| compound | symmetry | method | remark | ΔE vs. I4̄m2 order [meV per atom] |
|---|---|---|---|---|
| MgCd2Zn2O5 | C222 | optB88-vdW | doubtful: it includes the strain energy of another functional's geometry | -3.627 |